DFT results

MnIrPt intermetallic (P4mm)
functional: r²SCAN
largest atomic moment: 3.89 μB
magnetisation: 0.00 T
size of the spin polarisation at Fermi level: 0.00 %
lead of parallel spins over the best other order: -191 meV per magnetic atom

Zr₃Ti₂Mn₃ intermetallic (P6₃/mcm)
functional: r²SCAN
largest atomic moment: 3.30 μB
magnetisation: 0.35 T
size of the spin polarisation at Fermi level: 1 %
lead of parallel spins over the best other order: 59 meV per magnetic atom

CuTiO₂(TeO₃) (P2₁/c)
functional: r²SCAN+rVV10
largest atomic moment: 0.64 μB
magnetisation: 0.00 T
lead of parallel spins over the best other order: -8 meV per magnetic atom

nickel cobalt oxide (Ni₃CoO₄) (Cmmm)
functional: HSE
largest atomic moment: 2.60 μB
magnetisation: 0.16 T
lead of parallel spins over the best other order: -95 meV per magnetic atom